Computed values

Within r2SCAN with semicore states, an O atom (bonded to 1 In, 1 Ga and 2 Zn at 1.90 to 2.48 Å) in low-density a-InGaZnO₄ model with ρ = 4.75 g·cm⁻³ (pristine, quenched model 2) (remark: such values missed their lab check; a learned potential made the glass) is found to have a ¹⁷O quadrupolar coupling constant C_Q of 2.97 MHz.